Within HSE, HfZrWC2 (R3m) is found to have a calculated band gap of 0.0 eV.
InAlO2 (Cm) was studied in rVV10, where its calculated band gap equals 0.5 eV.
Within GGA-PBEsol, BiInF6 (R-3) is found to have a calculated band gap of 4.0 eV.
Cd4SSe2Te (Amm2) was studied in M05-2X, where its calculated band gap equals 3.4 eV.
Within HSE, B4P3Sb (P3m1) (+1% strain applied along the [1-100] axis) is found to have a calculated band gap of 0.6 eV.
Within HSE, LaPtAs (I4_1md) (+3% (110) biaxial strain, out-of-plane dimension fixed) is found to have a calculated band gap of 0.0 eV.
Within MGGAC, KNaTeBr6 (P312) is found to have a calculated band gap of 3.1 eV.
Sn2ClF5 (I4mm) (with the lattice vectors of Pb2ClF5) was studied in SCAN0, where its calculated band gap equals 5.3 eV.
Within HSE, Ag2CdGeTe2Se2 (C2) (+1.5% biaxial strain in the (100) plane) is found to have a calculated band gap of 0.7 eV.
NbRu (Pmmn) was studied in HSEsol, where its calculated band gap equals 0.0 eV.
Within evGW0@PBEsol, Sc2InN3 (P-3m1) is found to have a calculated band gap of 2.3 eV.
Within RS-DDH, ordered Cd0.5Zn0.5Te (Pmm2) (+1% equibiaxial strain in (001)) is found to have a calculated band gap of 1.7 eV.